First-principles data

crystal	case	functional	remark	length of the shortest nitrogen–tantalum bond [angstrom]	distance from N to its farthest bonded Ta neighbor [angstrom]	interatomic distance of the N-C bond (substrate to adsorbate) [angstrom]
distorted cubic TaN(100) without adsorbates	surface N atom (bonded to 4 Ta, and to C of the adsorbate; 0.3 Å above the adsorbate-free surface's top heavy atom) beside intact adsorbed acetic acid, θ = 0.65 nm⁻²	r2SCAN+rVV10	the thin slab distorts; the surface is metastable, as it has a lower form; at best metastable, as a reacted form is lower	2.22	2.27	1.47